According to HSE06-D3(BJ)//r2SCAN+rVV10, the etch step (*Ge)GeF3 + F(g) → *Ge• + GeF4(g) (F• breaking the last Ge-Ge back bond; once the site has reacted with 2 F2) on Ge(111) terminated with one F per outermost Ge atom (1.25 nm² supercell) (remark: not checked against measurements; an adsorbed atom starts beneath the surface; its electronic state is in doubt) has a reaction energy (from the separated reactants to the adsorbed products, before desorption) of -3.49 eV and a desorption energy of the gaseous product of 0.37 eV.
At the rev-vdW-DF2 level, the reaction Al(Me-amd)(CH3)2* → Al(CH3)2* + Me-amd* on Al-terminated Ni2Al3(10-11) (Me-amd: N,N'-dimethylacetamidinate) (remark: this method puts whole depositions too far uphill) shows a reaction energy (each species adsorbed separately) of -0.04 eV.
According to optB88-vdW//rev-vdW-DF2, the conversion of TiCl<sub>4</sub>* + Si* to TiCl<sub>3</sub>* + SiCl* over Ti<sub>5</sub>Si<sub>3</sub>(0001) with a mixed Si–Ti termination (remark: this method puts whole depositions too far uphill; the program warned about an electronic state) has a reaction energy (each species adsorbed separately) of -0.72 eV.
According to HSE06-D3(BJ)//r2SCAN+rVV10, the ligand transfer O* + CCl4 → O-CCl3* + Cl*, which hands Cl to a top Ni atom (originally bonded to 5 O) on adsorbate-free NiO(100) (1.38 nm² supercell) (remark: not checked against measurements; other bonds change too) has a reaction energy (from the separated reactants to the product) of -0.33 eV.
At the r2SCAN on r2SCAN+rVV10 geometries level, the reaction Si-Si + CH3OH → Si-OCH3 + H-Si of one molecule with one Si-Si bond in hydrogenated amorphous silicon-carbon alloy (a-SiC:H) with 42 at.% H (model composition Si<sub>40</sub>C<sub>44</sub>H<sub>60</sub>) (one typical site, d(Si–Si) = 2.47 Å, attacked Si bound to 3 C + 1 Si, leaving Si to 3 C + 1 Si, ∠(attacked–leaving–neighbor) = 94°, 119°, 126°) (remark: the same calculation in r2SCAN+rVV10 missed its lab check on reaction energies; the glass is a bond-switching model) shows a reaction energy (from the free gas and the empty glass, negative if favourable) of 1.12 eV.
At the RPBE//rev-vdW-DF2 level, EtCp(ads) → cyclo[C(CH<sub>2</sub>CH<sub>2</sub>)CHCHCHCH](ads) + H(ads) on Ir(100) (remark: not checked against measurements) shows a reaction energy (each species adsorbed separately) of -0.10 eV.
According to optB88-vdW//rev-vdW-DF2, the dissociation of cyclo[C(CO)CHCHCHCH]* into cyclo[CCHCHCHCH]* and CO* on Rh(100) (remark: not checked against measurements) has a reaction energy (each species adsorbed separately) of -0.14 eV.
At the optB88-vdW//rev-vdW-DF2 level, the reaction SiH3Cl* → SiH3* + Cl* on Si-terminated NbSi2(10-12) precovered with 7.8 CH3 per nm² (1.53 nm² cell) (remark: not checked against measurements; the surface itself rearranges; the layer rearranges into a higher form than its reference, and a lower one may exist; may include a further rebuilding of the surface) shows a reaction energy (each species adsorbed separately) of -0.56 eV.
At the r2SCAN+rVV10 level, the etch step (*O)SiF3 + HF(g) + HF(g) → *OH + HF(g) + SiF4(g) (HF breaking the last Si-O back bond, with a second HF as the proton's relay; once the site has reacted with 1 HF) on hydroxylated α-quartz SiO<sub>2</sub>(0001) surface with a geminal silanol density of 9.7 OH/nm² (1.44 nm² supercell) (remark: not checked against measurements; other bonds change too) shows a reaction energy (from the separated reactants to the separated products) of -0.22 eV, a reaction energy (from the separated reactants to the adsorbed products, before desorption) of -0.53 eV and a desorption energy of both gaseous products of 0.32 eV.
According to RPBE//rev-vdW-DF2, the reaction ZrCp2Cl2* → ZrCp2Cl* + Cl* on Al-terminated D023-ZrAl3(110) (remark: this method puts whole depositions too far uphill) has a reaction energy (each species adsorbed separately) of -0.30 eV.
According to r2SCAN+rVV10//rev-vdW-DF2, CH<sub>3</sub>OH* → CH<sub>2</sub>OH* + H* on Ru(10-15) with 0.6 p-cymene molecules per nm² preadsorbed (1.69 nm² cell, cymene: p-cymene) (remark: not checked against measurements; the search may have missed a lower arrangement of the layer) has a reaction energy (each species adsorbed separately) of -0.71 eV.
At the r2SCAN+rVV10//rev-vdW-DF2 level, the reaction H2* → 2 H* on Ni-terminated δ-Ni2Si(100) (axes b < a < c) precovered with 11.5 H per nm² (1.05 nm² cell) (remark: not checked against measurements) shows a reaction energy (each species adsorbed separately) of 0.42 eV.
According to optB88-vdW//rev-vdW-DF2, cleavage of a bond to H in SiH<sub>3</sub>OCH(CH<sub>2</sub>N(CH<sub>3</sub>)<sub>2</sub>)(CH<sub>3</sub>)* forming SiH<sub>2</sub>OCH(CH<sub>2</sub>N(CH<sub>3</sub>)<sub>2</sub>)(CH<sub>3</sub>)* and H* on nickel (111) (remark: not checked against measurements) has a reaction energy (each species adsorbed separately) of -1.79 eV.
According to rev-vdW-DF2//r2SCAN+rVV10, the etch step *Al + *NH + HF(g) + HF(g) → *Al-F + *NH-H + HF(g) (HF splitting its H-F bond over Al and NH, with a second HF as the proton's relay) on AlN(10-10) facet whose top Al atoms each carry one NH<sub>2</sub> and whose top N atoms each carry one H (cell area 0.93 nm²) (remark: not checked against measurements; other bonds change too) has a reaction energy (from the separated reactants to the separated products) of -0.64 eV, a reaction energy (from the separated reactants to the adsorbed products, before desorption) of -1.54 eV and a desorption energy of the gaseous product of 0.90 eV.
According to RPBE//rev-vdW-DF2, CH<sub>3</sub>CH<sub>2</sub>I* → C<sub>2</sub>H<sub>5</sub>* + I* on Mo(110) precovered with 10.7 O/nm² (supercell area of 1.12 nm²) (remark: not checked against measurements; the layer has a lower arrangement that the search missed) has a reaction energy (each species adsorbed separately) of -0.90 eV.
At the optB88-vdW//rev-vdW-DF2 level, Pt(1,5-cyclooctadiene)* + O* → Pt* + cyclo[CH(O)CH<sub>2</sub>CH<sub>2</sub>CHCHCH<sub>2</sub>CH<sub>2</sub>CH]* on the Pt(111) surface (cod: 1,5-cyclooctadiene) (remark: this method puts whole depositions too far uphill) shows a reaction energy (each species adsorbed separately) of 1.41 eV.